{"compound": "rhombohedral Ni3MgH6", "space_group": "R3", "method": "the RPA on a reaction (on r2SCAN's orbitals)", "RPA decomposition energy per H2 released [eV per molecule]": -0.48}
{"compound": "tetragonal NiNa2H5", "space_group": "P4/mmm", "method": "the RPA on a reaction (on r2SCAN's orbitals)", "RPA decomposition energy per H2 released [eV per molecule]": -0.06}